Simulation summary

1. amorphous SiO2 with 4.1 OH per nm², reaction O-H* + MoO2Cl2 → O-MoO2Cl* + HCl at a full inhibitor layer of trimethoxy(propyl)silane (bound by Si(nPr)(OMe)3 + H* → SiC5H13O2* + CH4O; 2.8 per nm²), less one molecule per cell,, 1.45 nm² cell, gas at 10 Pa: transition-state theory on rev-vdW-DF2//r²SCAN+rVV10 (remark: not checked against measurements; one patch of a glass that a learned potential made; the slab has a lower form; with estimated vibrations) Arrhenius activation energy of the reaction from the adsorbed state (400 °C) 0.88 eV, log10 of the rate constant of the reaction from the adsorbed state in s⁻¹ (400 °C) 6.6, log10 of the reverse rate constant in s⁻¹ (400 °C) 7.7, Arrhenius activation energy of desorption of the gaseous product (400 °C) 0.35 eV, log10 of the rate constant of desorption of the gaseous product in s⁻¹ (400 °C) 12.7, log10 of the reaction probability per collision (400 °C) -6.1